Computed values

Formula	Space group	Theory	Remark	net magnetic moment μ [μ_B/atom]
cubic H7Ni8	Fm-3m	r²SCAN	-	0.00
trigonal Al17Au18S36Ta	P-3m1	B3LYP	the magnetic order is undecided	0.03
rhombohedral KLa6O9	R-3m	r²SCAN	-	0.00
rhombohedral B3BeZr2	R-3	r²SCAN	-	0.00
SrHf4N6	Cmcm	r2SCAN+rVV10	-	0.00
orthorhombic BaCrO3	Pnma	r²SCAN	the magnetic order is undecided	0.40
trigonal O4Sr3Tl2	P-3m1	r2SCAN+rVV10	-	0.00
monoclinic Al2As2CaP2Sr2	C2/c	r²SCAN	-	0.00
trigonal Ba4Mn5O18Rb2Te	P-3m1	r2SCAN+U	-	0.00
hexagonal B2Ir2Ru	P6_3/mmc	r²SCAN	-	0.00
CsCdAlTe3	C2221	r2SCAN+rVV10	-	0.00
Ca2Ta2O7	Fd-3m	r2SCAN+rVV10	-	0.00
tetragonal Rh6SnU	P4/mmm	r²SCAN	-	0.00
monoclinic Ir4Ni8O32PdPt3	P2	r²SCAN	-	0.08
orthorhombic As2Ir	Fdd2	r²SCAN	-	0.00
K2La2Se3	R-3m	vdW-DF-cx	-	0.00
monoclinic ordered In0.5Al0.5S	C2/c	r²SCAN	-	0.00
orthorhombic GeNbRu	Pnma	r²SCAN	-	0.00
tetragonal Ca4S3Se2Sn	P4/nmm	r²SCAN	-	0.00
hexagonal AsNb3S3	P6_3/m	r2SCAN+rVV10	-	0.00
La2Ni2Si	Cmcm	GGA-PBEsol	-	0.00
Ti9Be4C9	R-3m	r²SCAN	-	0.00
Cd3Te2F2	P42/nmc	r2SCAN+rVV10	-	0.00
Ni2Ga2Al	P-3m1	GGA-PBEsol	-	0.00
triclinic BeCa3O32V12	P1	HSE	the magnetic order is undecided	0.04
rhombohedral Bi3La4NiS	R3m	r2SCAN+rVV10	-	0.00
triclinic Al16Li16S2Se37Zn8	P1	r2SCAN+rVV10	-	0.00
hexagonal CuGa	P6_3/mmc	r2SCAN+rVV10	-	0.00
monoclinic BaCaGa2O8SnZn	Pc	r²SCAN	-	0.00
cubic As8Ge6MgZn2	P4_332	r²SCAN	-	0.00
trigonal AuB6N4	P-3	r²SCAN	-	0.00
triclinic AsCs8O35SiTaTi10Zr4	P1	r²SCAN	-	0.00